Computed values

r²SCAN gives Ba4GeP [P4/mmm] a phonon contribution to the Helmholtz free energy (T = 50 K) of 14 meV atom⁻¹, a phonon contribution to the Helmholtz free energy (T = 100 K) of 5 meV atom⁻¹, a phonon contribution to the Helmholtz free energy (T = 200 K) of -29 meV atom⁻¹, a phonon contribution to the Helmholtz free energy (T = 298 K) of -75 meV atom⁻¹, a phonon contribution to the Helmholtz free energy (T = 600 K) of -260 meV atom⁻¹ and a phonon contribution to the Helmholtz free energy (T = 1000 K) of -566 meV atom⁻¹.